Formula  System  Functional  Remark  Shortest bond length Hf-O [Å]  Longest bond length Hf-O [Å]  Bond length Hf-N (to the adsorbate) [Å]
amorphous HfO2 with 6.7 OH per nm²  surface Hf atom (bonded to 6 O, and to N of the adsorbate; 3.3 Å below the adsorbate-free surface's top heavy atom) beside intact adsorbed NF3, coverage 0.84 per nm²  r²SCAN+rVV10  one small patch, and a learned potential made the glass  1.97  2.24  2.74